Computed values

We ran HSE06 on r²SCAN geometries on an O atom (bonded to 1 Ga and 2 Zn; 2.68 Å from the defect) at an O vacancy holding one H (charge -1; as H on metal; the missing O was bonded to 1 Ga and 2 Zn; nearest metals Zn at 1.9 Å, Ga at 2.0 Å, Zn at 2.1 Å, Ga at 2.6 Å and Zn at 2.9 Å) in amorphous InGaZnO4 (remark: such values missed their lab check; a learned potential made the glass; metals trap two of the electrons, and in HSE06 such forms are almost never as stable as charge +1; includes a lasting rearrangement of the glass) and found that its quadrupole coupling C_Q of ¹⁷O is 5.14 MHz.